DFT (r2SCAN) gives Lu2RuAl in Fm-3m, #225 a shear modulus of 43 GPa and a Young's modulus of 113 GPa.
DFT (r2SCAN) gives Na2Ti2As2O in I4/mmm, #139 a largest atomic moment of 0.49 μB, a magnetisation of 0.00 T and a lead of parallel spins over the best other order of -20 meV per magnetic atom.